{"formula": "Al₂BaHfO₆", "sg": "P4/mmm", "xc": "MACE-MPA-0 (machine-learned potential)", "stiffness matrix element C44 [GPa]": 94.05, "Voigt-Reuss-Hill Poisson ratio ν_VRH": 0.286, "longitudinal wave velocity of the polycrystalline aggregate [km/s]": 6.481, "transverse acoustic velocity v_T in polycrystalline form [km/s]": 3.549, "elastic Debye temperature θ_D [K]": 532.2}
{"formula": "Al₅NiW₂", "sg": "P4/mmm", "xc": "EAM (force field)", "stiffness matrix element C44 [GPa]": 46.36, "Voigt-Reuss-Hill Poisson ratio ν_VRH": 0.403}
{"formula": "BaCaHf₂O₆", "sg": "P4/mmm", "xc": "MACE-MPA-0 (machine-learned potential)", "stiffness matrix element C44 [GPa]": 66.02, "Voigt-Reuss-Hill Poisson ratio ν_VRH": 0.275, "longitudinal wave velocity of the polycrystalline aggregate [km/s]": 6.184, "transverse acoustic velocity v_T in polycrystalline form [km/s]": 3.444, "elastic Debye temperature θ_D [K]": 470.2}
{"formula": "GaGeTi₃V₃", "sg": "R3", "xc": "PET-OMAD-S (machine-learned potential)", "stiffness matrix element C44 [GPa]": 57.47, "Voigt-Reuss-Hill Poisson ratio ν_VRH": 0.339, "longitudinal wave velocity of the polycrystalline aggregate [km/s]": 5.646, "transverse acoustic velocity v_T in polycrystalline form [km/s]": 2.788, "elastic Debye temperature θ_D [K]": 384.4}
{"formula": "Cd₂Hg₃MgS₆", "sg": "P3m1", "xc": "SevenNet-l3i5 (machine-learned potential)", "stiffness matrix element C44 [GPa]": 13.01, "Voigt-Reuss-Hill Poisson ratio ν_VRH": 0.365, "longitudinal wave velocity of the polycrystalline aggregate [km/s]": 3.559, "transverse acoustic velocity v_T in polycrystalline form [km/s]": 1.643, "elastic Debye temperature θ_D [K]": 185.7}
{"formula": "Mo₂N₅W₃", "sg": "P-6m2", "xc": "PET-MAD-S 1.6 (machine-learned potential)", "stiffness matrix element C44 [GPa]": 75.27, "Voigt-Reuss-Hill Poisson ratio ν_VRH": 0.336, "longitudinal wave velocity of the polycrystalline aggregate [km/s]": 5.938, "transverse acoustic velocity v_T in polycrystalline form [km/s]": 2.954, "elastic Debye temperature θ_D [K]": 456.3}
{"formula": "KGdCr2O6", "sg": "P4/mmm", "xc": "PET-OMat-S (machine-learned potential)", "stiffness matrix element C44 [GPa]": 91.08}
{"formula": "Sc2O3", "sg": "R-3c", "xc": "rigid-ion Morse (force field)", "stiffness matrix element C44 [GPa]": 111.8}
{"formula": "Cd3Zn3STe5", "sg": "P3m1", "xc": "Stillinger-Weber (force field)", "stiffness matrix element C44 [GPa]": 19.40, "Voigt-Reuss-Hill Poisson ratio ν_VRH": 0.307, "longitudinal wave velocity of the polycrystalline aggregate [km/s]": 3.736, "transverse acoustic velocity v_T in polycrystalline form [km/s]": 1.972, "elastic Debye temperature θ_D [K]": 212.4}
{"formula": "AuNiPb₄", "sg": "I422", "xc": "MACE-MPA-0 (machine-learned potential)", "stiffness matrix element C44 [GPa]": 11.98}
{"formula": "SnSi3", "sg": "P-4m2", "xc": "SevenNet-l3i5 (machine-learned potential)", "stiffness matrix element C44 [GPa]": 37.17, "Voigt-Reuss-Hill Poisson ratio ν_VRH": 0.272, "empirical Vickers hardness estimate [GPa]": 5.012, "longitudinal wave velocity of the polycrystalline aggregate [km/s]": 5.489, "transverse acoustic velocity v_T in polycrystalline form [km/s]": 3.072, "elastic Debye temperature θ_D [K]": 353.1}
{"formula": "CaS₃V", "sg": "P4mm", "xc": "SevenNet-0 (machine-learned potential)", "remark": "doubtful: it relaxed to a cell whose proportions differ from the given one's by over 8%", "stiffness matrix element C44 [GPa]": 10.70, "Voigt-Reuss-Hill Poisson ratio ν_VRH": 0.372, "longitudinal wave velocity of the polycrystalline aggregate [km/s]": 4.553, "transverse acoustic velocity v_T in polycrystalline form [km/s]": 2.053, "elastic Debye temperature θ_D [K]": 245.2}